Computed values

r²SCAN+rVV10 run on PtPdLa4I2 (P2/m, monoclinic) finished: C_abs/V of a small sphere in water (400–700 nm) = 23 μm²/μm³, C_abs/V of a small sphere in water (700–1350 nm) = 8.8 μm²/μm³
r²SCAN+U run on CrScTeO6 (P-31c, trigonal) finished: maximum spin moment within an atomic sphere = 2.42 μ_B